DFT results

GGA-PBEsol predicts that ZrVC (space group No. 122) has a cell volume per atom of 13.6 A^3/atom.
MS-B86bl predicts that NbGa (space group No. 65) has a cell volume per atom of 16.4 A^3/atom.
r2SCAN meta-GGA gives VCo2Zn (space group No. 123) a cell volume per atom of 11.5 A^3/atom.
TM gives Pb3Cd2SeTe4 (space group R-3m) a cell volume per atom of 30.0 A^3/atom.